Crystal; Symmetry; Theory; Result
Mg30MnSnO32; P4/mmm; r2SCAN+U; "valence-band hole effective mass within the ab plane 21 m₀; effective hole mass along the crystallographic c axis 0.79 m₀"
TiP4O12; C2/c; r²SCAN; "effective hole mass along the crystallographic c axis 3.0 m₀; hole eff. mass (b direction) 18 m₀"
Yb(SeO3)F; P-1, no. 2; r²SCAN; "effective mass of holes at 27° to the bc-plane normal 1.4 m₀; mh* at 19° from [1−1−1] 2.5 m₀; mh* at 16° from [01−1] 9.9 m₀"
RbLuZnO3; Cmcm; r²SCAN; "hole eff. mass (b direction) 4.6 m₀; effective hole mass parallel to a 5.0 m₀; effective hole mass along the crystallographic c axis 7.0 m₀"
CsDyMnCl6; P312; r2SCAN+U+rVV10; "valence-band hole effective mass within the ab plane 10 m₀; effective hole mass along the crystallographic c axis 17 m₀"
C12H14O3; P-1; r2SCAN+rVV10; "hole mass 16° off the (010) normal 3.4 m₀; hole eff. mass (10° from a) 12 m₀"
BaLaAlO4; P212121, no. 19; r²SCAN; "hole eff. mass (b direction) 2.4 m₀; effective hole mass parallel to a 6.2 m₀; effective hole mass along the crystallographic c axis 7.2 m₀"
C12H22Br2MgN10O6; P-1, no. 2; r2SCAN+rVV10; "effective mass of holes at 15° to the bc-plane normal 4.1 m₀; mh* at 16° from [011] 22 m₀"
Sr3Fe2TeO9; P-3m1, no. 164; r2SCAN+U; "valence-band hole effective mass within the ab plane 2.0 m₀; effective hole mass along the crystallographic c axis 6.4 m₀"
C18H13Br2Cl; C2, no. 5; r2SCAN+rVV10; "hole eff. mass (b direction) 1.6 m₀; hole eff. mass (16° from a) 21 m₀"
LaTaO4; C2/c, no. 15; r²SCAN; "hole effective mass mh* normal to the (001) plane 1.3 m₀; effective hole mass parallel to a 3.4 m₀; hole eff. mass (b direction) 5.3 m₀"
K2TlPaF8; I-4m2, no. 119; r²SCAN; valence-band hole effective mass within the ab plane 2.7 m₀
Tl3CrSb2Se6; C2/m, no. 12; r2SCAN+rVV10; "mh at 10° to [001] 0.15 m₀; effective mass of holes at 10° to the bc-plane normal 0.71 m₀; hole eff. mass (b direction) 0.99 m₀"
C11H13ClN2O5S; P-1, no. 2; r2SCAN+rVV10; "hole effective mass mh* at 11° from [010] 5.3 m₀; effective mass of holes at 12° to the bc-plane normal 18 m₀; mh at 15° to [001] 29 m₀"
AgCdCl4; P21/c, no. 14; r2SCAN+rVV10; "effective hole mass mh along the reciprocal axis a* 5.0 m₀; effective hole mass along the crystallographic c axis 6.4 m₀; hole eff. mass (b direction) 18 m₀"
Li3PdNp2S6; C2/m, no. 12; r²SCAN; "hole eff. mass (b direction) 5.1 m₀; mh* at 6° from [101] 5.9 m₀; mh* at 6° from [10−1] 9.7 m₀"